Calculations on the removal of one surface atom as Cu(g) on I-adsorbed Cu(111) (θ = 13.7 I/nm², initially adsorbate-free surface) (0.66 nm² surface cell) with RPBE//r2SCAN+rVV10 (remark: not checked against measurements; a rebuilt layer, which a real surface needn't reach; an upper bound; r2SCAN+rVV10's magnetism here may be an artefact) yield an energy cost of removal at the easiest site found, with any ligands abstracted from the surface of 3.59 eV.